Simulation summary

compound, symmetry, system, method, result
AlB2As3, P-6m2, -, r²SCAN+D4, electronic DOS in a window of about ±0.4 eV centered on the Fermi energy 0.249 states/eV per atom
AlB5N6, Cm, biaxially strained by -1.2% in the (100) plane, DFT (LDA), longest N bond length in the first coordination shell 1.809 angstrom; (100) out-of-plane strain 0.477 %
rock-salt YSe, Fm-3m, at a pressure of 2 GPa, DFT (r2SCAN), electronic DOS in a window of about ±0.2 eV centered on the Fermi energy 0.481 states/eV per atom; average band velocity magnitude at E_F 8.775 10⁵ m/s
SnGe2Si3N8, C2/m, -, PET-OMat-S (machine-learned potential), B_0 230 GPa
ordered Hg0.25Zn0.75Te, P3m1, biaxially strained by -1.5% in the (11-20) plane, Stillinger-Weber (force field), mean atomic volume 29.1 Å3/atom
Cr4OS3I4, Pmm2, -, DFT (LDA), mean atomic volume 22.9 Å3/atom
Ge2BiSb3Te8, C222, -, DFT-PBE, a 8.678 angstrom; b-axis lattice constant 12.15 angstrom; unit cell dimension c 8.703 angstrom; density 6.300 g/cm³; mean distance to the closest neighbouring atom 3.039 angstrom
InGaAl2AsSb3, Pm, -1% uniaxial strain along [010], r²SCAN+rVV10, theoretical bandgap energy 0.37 eV
CaY2FeO6, R-3, -, MACE-MPA-0 (machine-learned potential), mean atomic volume 13.1 Å3/atom
W2MoS6O3, Cmmm, at a pressure of 3 GPa, DFT (r2SCAN), electronic DOS in a window of about ±0.4 eV centered on the Fermi energy 0.247 states/eV per atom
Hf3Nb2C5, R-3m, at a pressure of 10 GPa, DFT-PBEsol, mean atomic volume 11.3 Å3/atom
PtAgCuIn, Pmmm, -, AM05, mean atomic volume 15.7 Å3/atom
AlNbO4, Cmmm, "uniaxial [001] strain of +3%, laterally clamped", DFT-PBE, lowest Γ-point phonon frequency excluding acoustic modes (imaginary reported as negative) -153.6 cm^-1
double perovskite Bi2MnNiO6, P21/c, -, PBE+U, formation energy -1.63 eV per atom
TaIrCo2, P4/mmm, -, DFT (r2SCAN), mean atomic volume 12.9 Å3/atom
Cs2PdI6, I4/mmm, biaxially strained by -0.5% in the (001) plane, DFT-PBEsol, mean atomic volume 38.8 Å3/atom